DFT results

MnRh2Al3 (P4/mmm), (110) surface, 8.3 Å film | BLYP | density of states N(E) averaged over approximately E$_F$ ± 0.2 eV 0.443 states/eV per atom | spin polarisation in the vicinity of the Fermi level -14.54 % | largest atomic spin magnetic moment 2.883 Bohr magnetons
(10-10)-oriented Sr$_6$RhGa$_2$ surface (P-62m), 7.6 Å slab | r²SCAN+SOC | density of states N(E) averaged over approximately E$_F$ ± 0.2 eV 0.866 states/eV per atom
ScZr4N5, (110) film, about 10 Å thick ({210} on the underlying cubic axes), with O for the outermost N | HSE06 | density of states N(E) averaged over approximately E$_F$ ± 0.2 eV 0.339 states/eV per atom
(100)-oriented Sr$_2$Pd$_4$As$_3$ surface (I-4m2), 6.4 Å slab | r²SCAN+D3(BJ)-ATM (remark: doubtful) | density of states N(E) averaged over approximately E$_F$ ± 0.2 eV 0.461 states/eV per atom
(110)-oriented RuCoCuAl surface (F-43m), 4.1 Å slab | r²SCAN | density of states N(E) averaged over approximately E$_F$ ± 0.2 eV 0.640 states/eV per atom | spin polarisation in the vicinity of the Fermi level -31.22 % | largest atomic spin magnetic moment 1.905 Bohr magnetons
(11-20)-oriented LaAu$_2$ZnGa$_2$ surface (P-3m1), 8.8 Å slab | r²SCAN+D3(BJ)-ATM | density of states N(E) averaged over approximately E$_F$ ± 0.2 eV 0.596 states/eV per atom
Ti$_5$Sb$_3$, film, in (101) orientation,, ~7 Å thick | r²SCAN | density of states N(E) averaged over approximately E$_F$ ± 0.2 eV 0.937 states/eV per atom
(10-11)-oriented mu-phase Ta$_7$Ni$_6$ surface, 8.3 Å slab | PBEsol | density of states N(E) averaged over approximately E$_F$ ± 0.2 eV 1.099 states/eV per atom
(100)-oriented SrMg$_2$AuGa surface (I4mm), 4.4 Å slab | HSEsol | density of states N(E) averaged over approximately E$_F$ ± 0.2 eV 0.549 states/eV per atom
(010)-oriented Ti$_2$Se$_3$ surface (P2$_1$/m), 5.3 Å slab | GAM | density of states N(E) averaged over approximately E$_F$ ± 0.2 eV 0.632 states/eV per atom
Hf2Ti4In3 (C2/m), (100) surface, 6.9 Å film | r²SCAN+D3(BJ) | density of states N(E) averaged over approximately E$_F$ ± 0.2 eV 1.006 states/eV per atom
TiTa2W2Mo4 (C2/m), (100) surface, 6.4 Å film | vdW-DF | density of states N(E) averaged over approximately E$_F$ ± 0.2 eV 0.922 states/eV per atom
(101)-oriented Ag$_9$Cu surface (P4/mmm), 11.3 Å slab | BEEF-vdW | density of states N(E) averaged over approximately E$_F$ ± 0.2 eV 0.290 states/eV per atom
MgRhSi$_2$ (Cmcm) | r²SCAN+D3(BJ)-ATM | density of states N(E) averaged over approximately E$_F$ ± 0.2 eV 0.270 states/eV per atom
(110)-oriented Pt$_5$Al surface (P4/mmm), 5.9 Å slab | PBEsol | density of states N(E) averaged over approximately E$_F$ ± 0.2 eV 1.131 states/eV per atom
MgScHfFe (P4mm) | WC | density of states N(E) averaged over approximately E$_F$ ± 0.2 eV 0.764 states/eV per atom | average electron speed at the Fermi level 3.337 10⁵ m/s
CaAuAs, film, in (11-20) orientation,, ca. 11 Å thick, in the ordered crystal's own setting, outermost As sites occupied by Bi | PBEsol | density of states N(E) averaged over approximately E$_F$ ± 0.2 eV 0.292 states/eV per atom
CaSc2Zn9 (C2/m), (100) surface, 8.5 Å film | PBEsol | density of states N(E) averaged over approximately E$_F$ ± 0.2 eV 0.677 states/eV per atom
Ba$_3$Au (Cmcm) | HSE06 | density of states N(E) averaged over approximately E$_F$ ± 0.2 eV 1.092 states/eV per atom
(100)-oriented Nb$_6$WPt surface (I4/mmm), 11.4 Å slab | r²SCAN+SOC | density of states N(E) averaged over approximately E$_F$ ± 0.2 eV 0.905 states/eV per atom
CaMgLa2 (P4/mmm), (110) surface, 14.1 Å film | PBEsol | density of states N(E) averaged over approximately E$_F$ ± 0.2 eV 1.162 states/eV per atom
TiNbMoCo (Imm2), (010) surface, 4.3 Å film | PBEsol | density of states N(E) averaged over approximately E$_F$ ± 0.2 eV 1.449 states/eV per atom
Sn3AsTe2 (I4/mmm), (110) surface, 9.1 Å film | HSE06 | density of states N(E) averaged over approximately E$_F$ ± 0.2 eV 0.368 states/eV per atom
(100)-oriented Y$_2$ZrSb$_3$ surface (I4/mmm), 8.5 Å slab | HSE06 | density of states N(E) averaged over approximately E$_F$ ± 0.2 eV 0.339 states/eV per atom